Computed values

When unstrained ZnTiO3 (R-3) is measured, the band gap is 3.1 eV. We ran HSE06 on LiNbO3-type ZnTiO3 in R3c (+3.6% uniaxial strain along [0001], other dimensions held) and found that its calculated band gap is 4.6 eV. We ran HSE06 on Zn2MgCa3N2Sb2 in Pm and found that its calculated band gap is 0.5 eV. When Ir3Ru3ZrHf2Sc3 in Imm2 ((010)-plane biaxial strain: -2.25%, cell clamped out of plane) is calculated with HSE06, the calculated band gap is 0.0 eV. When CuLaSe in P4/nmm is calculated with r2SCAN, the calculated band gap is 0.0 eV. We ran PBEsol on ZrIn2Cl6 in P-3m1 and found that its calculated band gap is 2.4 eV. When Co2Pt5Zr in I4/mmm (alternating spin-up and spin-down (001) planes) is calculated with HSE06, the calculated band gap is 0.0 eV. When CuPdV2 in P4/mmm is calculated with HSEsol, the calculated band gap is 0.0 eV. We ran r2SCAN on Mn2LaBaS5 in P4/mmm ((001)-plane biaxial strain: +1.5%, cell clamped out of plane) and found that its calculated band gap is 0.0 eV.